Simulation summary

rVV10 gives Hg substituting for Al in HfNb2Al2 (P4/mbm) (1 in 12) an average DOS within approximately ±0.4 eV of the Fermi level of 0.708 states/eV per atom.

hybrid DFT (HSE06) gives Sc substituting for Ta in Ta6GaSb (Pm-3) (1 in 24) an average DOS within approximately ±0.4 eV of the Fermi level of 0.741 states/eV per atom.

hybrid DFT (HSE06) predicts that Al₃PtRu₂ (No. 65) has an average DOS within approximately ±0.4 eV of the Fermi level of 0.178 states/eV per atom.

DFT (r2SCAN) gives a neutral Ba-on-Mg antisite in BaMg2AuZn (I4mm) (25-atom cell) an average DOS within approximately ±0.4 eV of the Fermi level of 0.622 states/eV per atom.

DFT (PBEsol) predicts that a neutral Sc vacancy (VSc) (12-fold site) in Pd₂Sc₂Ge₃ (No. 11) (supercell size: 28 atoms) has an average DOS within approximately ±0.4 eV of the Fermi level of 0.463 states/eV per atom.

hybrid DFT (HSE06) predicts that Ga-site Au (AuGa) (site 2 of 3) in Al₃Ga₄ZnCa₂ (No. 21) (1-in-12 replacement) has an average DOS within approximately ±0.4 eV of the Fermi level of 0.184 states/eV per atom.

hybrid DFT (HSE06) predicts that Pt₉TaY₂ (No. 123) has an average DOS within approximately ±0.4 eV of the Fermi level of 0.287 states/eV per atom.

DFT (PBEsol) gives Sn-site Pb (PbSn) (7-fold site) in Sn₄Pt₃ (No. 166) (dopant: Pb, 6.25%) an average DOS within approximately ±0.4 eV of the Fermi level of 0.335 states/eV per atom.

SG4 predicts that Ta2TiSi3C6 (P3m1) has an average DOS within approximately ±0.4 eV of the Fermi level of 0.307 states/eV per atom.

DFT (r2SCAN) predicts that a neutral Mg vacancy (VMg) in Au₂MgCa (No. 123) (supercell size: 32 atoms) has an average DOS within approximately ±0.4 eV of the Fermi level of 0.386 states/eV per atom.

vdW-DF predicts that a neutral Fe-on-Ni antisite defect (FeNi) in NiFeSr₂O₆ (No. 225) (supercell size: 40 atoms) (remark: doubtful) has an average DOS within approximately ±0.4 eV of the Fermi level of 0.393 states/eV per atom, a spin polarisation of the electronic states near the Fermi level of -22.48 % and a net spin magnetic moment per cell of 19.68 μ_B.

DFT (PBEsol) gives Au₆La₂Ca (No. 191) an average DOS within approximately ±0.4 eV of the Fermi level of 0.625 states/eV per atom, a GH of 14.07 GPa, a polycrystalline Young's modulus (Hill) of 39.78 GPa, a stiffness matrix element C11 of 144.7 GPa, a stiffness matrix element C12 of 129.9 GPa and a stiffness matrix element C13 of 54.39 GPa.

optB88-vdW predicts that PtPdZr₂Ge₂ (No. 26) has an average DOS within approximately ±0.4 eV of the Fermi level of 0.312 states/eV per atom.

SCAN gives IrW3O8 (Immm) an average DOS within approximately ±0.4 eV of the Fermi level of 0.457 states/eV per atom.

DFT (r2SCAN) gives a neutral Y vacancy (VY) (next to 4 Al and 3 Au) in AlAu₃Y₄ (No. 25) (supercell size: 32 atoms) an average DOS within approximately ±0.4 eV of the Fermi level of 0.752 states/eV per atom.

DFT (r2SCAN) gives vanadium-site Al (Al_V) in layered perovskite VSr₂O₄ (1-in-5 replacement) (remark: doubtful: the average over energy may be far from the value at the Fermi level itself, and can even change the other way) an average DOS within approximately ±0.4 eV of the Fermi level of 0.188 states/eV per atom.

DFT (r2SCAN) gives Ga-site In (InGa) (site 2 of 3) in Ga₈RuU₂ (No. 123) (dopant: In, 12.5%) (remark: not the ground state) an average DOS within approximately ±0.4 eV of the Fermi level of 0.542 states/eV per atom, a spin polarisation of the electronic states near the Fermi level of 18.20 %, a net spin magnetic moment per cell of 4.774 μ_B and a largest single-site spin moment (m_max) of 2.265 μ_B.

DFT (r2SCAN) gives Mn substituting for Ti in TiRhAs (P31m) (1 in 9) an average DOS within approximately ±0.4 eV of the Fermi level of 0.686 states/eV per atom, a spin polarisation of the electronic states near the Fermi level of 3.04 %, a net spin magnetic moment per cell of 3.379 μ_B and a largest single-site spin moment (m_max) of 4.079 μ_B.

HISS gives Rh-site Au (AuRh) (next to 3 Ge and 8 Zn) in ordered RhZn₂Ge₀.₅Si₀.₅ (No. 187) (1-in-8 replacement) an average DOS within approximately ±0.4 eV of the Fermi level of 0.126 states/eV per atom.

DFT (r2SCAN) predicts that Zn-site Hg (HgZn) (site 2 of 3) in Zn₉Mg₂Ca (No. 12) (1-in-27 replacement) has an average DOS within approximately ±0.4 eV of the Fermi level of 0.267 states/eV per atom.

hybrid DFT (HSE06) predicts that a neutral P vacancy (VP) in NiYP (No. 194) (supercell size: 36 atoms) has an average DOS within approximately ±0.4 eV of the Fermi level of 0.341 states/eV per atom.

DFT-LDA predicts that Ag substituting for Ir in Ti6IrPd (Pm-3) (1 in 4) has an average DOS within approximately ±0.4 eV of the Fermi level of 1.389 states/eV per atom.

r2SCAN+rVV10 gives Ni substituting for Ag in Au6Ag (P4/mmm) (1 in 4) an average DOS within approximately ±0.4 eV of the Fermi level of 0.289 states/eV per atom.

optB88-vdW predicts that N-site O (ON) (site 4 of 5) in ordered Ta₀.₂Nb₀.₈N (No. 8) (dopant: O, 20%) has an average DOS within approximately ±0.4 eV of the Fermi level of 0.326 states/eV per atom.

r2SCAN+SOC predicts that a neutral Zn vacancy (VZn) in ZnPt₆W (No. 123) (supercell size: 32 atoms) has an average DOS within approximately ±0.4 eV of the Fermi level of 0.577 states/eV per atom.

r2SCAN+SOC predicts that Nb-site Sc (ScNb) in InPt₆Nb (No. 123) (1-in-4 replacement) has an average DOS within approximately ±0.4 eV of the Fermi level of 0.405 states/eV per atom.

DFT (PBEsol) gives GaY₈Te₄S₃ (No. 166) an average DOS within approximately ±0.4 eV of the Fermi level of 0.386 states/eV per atom.

hybrid DFT (HSE06) gives Ir2Pt (P-3m1) an average DOS within approximately ±0.4 eV of the Fermi level of 0.837 states/eV per atom.

DFT (PBEsol) predicts that Co-site Fe (FeCo) in Co₂MnScC (No. 10) (1-in-12 replacement) has an average DOS within approximately ±0.4 eV of the Fermi level of 0.776 states/eV per atom, a spin polarisation of the electronic states near the Fermi level of -42.45 %, a net spin magnetic moment per cell of 12.63 μ_B and a largest single-site spin moment (m_max) of 1.224 μ_B.

hybrid DFT (HSE06) predicts that W substituting for Zr in ZrNi2Si2 (I4/mmm) (1 in 5) has an average DOS within approximately ±0.4 eV of the Fermi level of 0.358 states/eV per atom.

HSE12 gives Ti₂CrGe₂ (No. 127) an average DOS within approximately ±0.4 eV of the Fermi level of 0.267 states/eV per atom.

DFT (r2SCAN) gives a neutral Zn vacancy (next to 4 Ir, 1 Sr and 5 Zn) in SrIr5Zn7 (C2) (26-atom cell) an average DOS within approximately ±0.4 eV of the Fermi level of 0.550 states/eV per atom.